Calculated properties

HSE06 ΔSCF on r2SCAN geometries predicts that a Zn atom (neighbours O at 1.95, 1.98 and 1.99 Å; H at 1.67 Å; nearest metal Zn at 3.00 Å; 1.67 Å from the defect) at an O vacancy holding one H (charge +1; as H on metal; the missing O was bonded to 1 In and 3 Zn; nearest metals Zn at 1.9 Å, Zn at 2.0 Å, In at 2.3 Å, Zn at 2.6 Å and Zn at 3.4 Å) in amorphous indium-zinc oxide (1:2 In:Zn) (remark: not checked against measurements; a learned potential made the glass; without the cell's charged background, about 0.2 eV higher per unit of positive charge) has a Zn 2p XPS binding energy shift vs. the mean over Zn atoms in the defect-free film of 0.28 eV.

LAK ΔSCF on r2SCAN geometries predicts that a Zn atom (neighbours O at 1.94, 1.95 and 2.02 Å; H at 1.77 Å; nearest metal Zn at 2.70 Å; 1.77 Å from the defect) at an O vacancy holding one H (charge +1; as H on metal; the missing O was bonded to 4 Zn; nearest metals Zn at 1.9 Å, Zn at 1.9 Å, Zn at 2.1 Å, Zn at 2.6 Å and Zn at 3.2 Å) in amorphous In-Zn oxide (In:Zn = 1:5) (remark: not checked against measurements; a learned potential made the glass; without the cell's charged background, about 0.2 eV higher per unit of positive charge) has a Zn 2p XPS binding energy shift vs. the mean over Zn atoms in the defect-free film of 0.66 eV.

r2SCAN ΔSCF predicts that a random atom in a-In–Ga–Zn–O with cation ratio In:Ga:Zn = 5:1:6 (defect-free) (remark: not checked against measurements; a learned potential made the glass) has a mean Zn 2p core-level binding-energy shift over 14 sites (relative to the Zn mean in the defect-free film) of -0.03 eV, a XPS binding-energy shift of Zn 2p from the zinc average in the defect-free film (lowest value among 14 sites) of -0.39 eV, a highest of 14 site-resolved zinc 2p binding-energy shifts, with the zinc mean in the defect-free film taken as zero of 0.57 eV, a 1σ spread of the Zn 2p core-level binding-energy shift over 14 sites of 0.26 eV, a mean Zn 2p binding energy of the 10 sites bound to 4 O minus that of all Zn atoms in the defect-free film of 0.01 eV and a mean Zn 2p binding energy of the 4 sites bound to 5 O minus that of all Zn atoms in the defect-free film of -0.13 eV.

PBEsol ΔSCF on HSE06 geometries predicts that a Zn atom (bonded to 3 O at 2.01 to 2.15 Å and 1 In at 2.65 Å; 1.7 Å from the defect's centre; 0.1 Å into the amorphous In3GaZn2O8 from the interface) at an O vacancy (charge 0; 0.4 Å into the amorphous HfO2 from the interface) in a stack of amorphous HfO₂ on an amorphous In₃GaZn₂O₈ substrate (remark: atoms' shifts narrowly missed their lab check; one small model of the interface) has a Zn 2p CLS vs. the same atom with the defect absent of -0.25 eV, a Zn 2p initial-state shift referenced to the same atom without the defect of 0.22 eV and a ΔEB^final(Zn 2p), screening term only, vs. the same atom without the defect of -0.47 eV.

LAK ΔSCF on r2SCAN geometries gives a Zn atom (neighbours O at 1.88, 1.92, 2.10 and 2.11 Å; nearest metal Zn at 2.76 Å; 2.46 Å from the defect) at interstitial H (charge +1; as a hydroxyl; nearest metals Zn at 2.4 Å, Zn at 2.5 Å, Zn at 2.6 Å, Ga at 2.9 Å and Zn at 3.2 Å) in a-In–Ga–Zn–O with cation ratio In:Ga:Zn = 2:1:3 (remark: not checked against measurements; a learned potential made the glass; includes a lasting rearrangement of the glass; without the cell's charged background, about 0.2 eV higher per unit of positive charge) a Zn 2p XPS binding energy shift vs. the mean over Zn atoms in the defect-free film of -0.04 eV.

LAK ΔSCF on r2SCAN geometries predicts that a Zn atom (with a share of the trapped electrons; neighbours O at 1.96, 2.00 and 2.09 Å; nearest metal Ga at 2.45 Å; 3.05 Å from the defect) at interstitial H (charge -1; as a hydroxyl; nearest metals Ga at 2.3 Å, Ga at 2.6 Å, Ga at 2.7 Å, Zn at 3.0 Å and Ga at 3.2 Å) in amorphous gallium-zinc oxide (5:1 Ga:Zn) (remark: not checked against measurements; a learned potential made the glass; metals trap two of the electrons; includes a lasting rearrangement of the glass; without the cell's charged background, about 0.2 eV higher per unit of positive charge) has a Zn 2p XPS binding energy shift vs. the mean over Zn atoms in the defect-free film of -0.02 eV.

LAK ΔSCF on r2SCAN geometries gives a Zn atom (neighbours O at 1.97, 1.99 and 2.08 Å; H at 1.60 Å; nearest metal Zn at 2.88 Å; 1.6 Å from the defect) at an O vacancy holding one H (charge -1; as H on metal; the missing O was bonded to 1 In and 2 Zn; nearest metals Zn at 1.7 Å, Zn at 1.9 Å, In at 2.3 Å, Ga at 3.3 Å and Ga at 3.7 Å) in a-In–Ga–Zn–O with cation ratio In:Ga:Zn = 1:2:1 (remark: not checked against measurements; a learned potential made the glass; metals trap two of the electrons, and in HSE06 such forms are almost never as stable as charge +1; without the cell's charged background, about 0.2 eV higher per unit of positive charge) a Zn 2p XPS binding energy shift vs. the mean over Zn atoms in the defect-free film of 0.34 eV.

HSE06 ΔSCF on r2SCAN geometries gives a Zn atom (neighbours O at 1.90, 1.92 and 2.01 Å; H at 1.66 Å; nearest metal Zn at 2.98 Å; 1.66 Å from the defect) at an O vacancy holding two H (charge +2; as one H on metal and a hydroxyl; the missing O was bonded to 3 In and 1 Zn; nearest metals Zn at 1.8 Å, In at 2.2 Å, In at 2.3 Å, In at 2.8 Å and In at 3.0 Å) in amorphous In-Zn oxide (In:Zn = 1:1) (remark: not checked against measurements; a learned potential made the glass; without the cell's charged background, about 0.2 eV higher per unit of positive charge) a Zn 2p XPS binding energy shift vs. the mean over Zn atoms in the defect-free film of 0.95 eV.

r2SCAN ΔSCF gives a Zn atom (neighbours O at 1.92, 1.95, 2.03, 2.05 and 2.37 Å; nearest metal Ga at 2.88 Å) in a-In–Ga–Zn–O with cation ratio In:Ga:Zn = 3:2:1 (defect-free, quenched sample 8) (remark: not checked against measurements; a learned potential made the glass) a Zn 2p XPS binding energy shift vs. the mean over Zn atoms in the defect-free film of -0.12 eV.

HSE06 ΔSCF on r2SCAN geometries predicts that a Zn atom (with a share of the trapped electrons; neighbours O at 1.94, 1.98 and 2.09 Å; nearest metal In at 2.59 Å; 1.91 Å from the defect) at an O vacancy (charge 0; the missing O was bonded to 2 In, 1 Ga and 1 Zn; nearest metals In at 1.8 Å, Zn at 1.9 Å, In at 2.3 Å, Zn at 3.2 Å and Ga at 3.2 Å) in amorphous In-Ga-Zn oxide (In:Ga:Zn = 1:3:2) (remark: not checked against measurements; a learned potential made the glass; includes a lasting rearrangement of the glass) has a Zn 2p XPS binding energy shift vs. the mean over Zn atoms in the defect-free film of -0.39 eV.

HSE06 ΔSCF on r2SCAN geometries predicts that a Zn atom (neighbours O at 2.00, 2.04 and 2.10 Å; H at 1.64 Å; nearest metal Zn at 2.62 Å; 1.64 Å from the defect) at interstitial H (charge -1; as H on metal; nearest metals Zn at 1.6 Å, Zn at 1.7 Å, Zn at 2.9 Å, Zn at 3.1 Å and Zn at 3.2 Å) in a-In–Ga–Zn–O with cation ratio In:Ga:Zn = 1:3:6 (remark: not checked against measurements; a learned potential made the glass; usually not the lowest form at this charge; includes a lasting rearrangement of the glass; without the cell's charged background, about 0.2 eV higher per unit of positive charge) has a Zn 2p XPS binding energy shift vs. the mean over Zn atoms in the defect-free film of 0.76 eV.

r2SCAN ΔSCF predicts that a Zn atom (with a share of the trapped electrons; neighbours O at 2.07, 2.14, 2.19 and 2.27 Å; nearest metal Zn at 2.73 Å; 1.46 Å from the defect) at an O vacancy (charge 0; the missing O was bonded to 2 In and 2 Zn; nearest metals Zn at 1.4 Å, Zn at 1.5 Å, In at 2.4 Å, In at 2.6 Å and Zn at 3.6 Å) in a-In–Ga–Zn–O with cation ratio In:Ga:Zn = 3:1:1 (remark: not checked against measurements; a learned potential made the glass) has a Zn 2p XPS binding energy shift vs. the mean over Zn atoms in the defect-free film of 0.41 eV.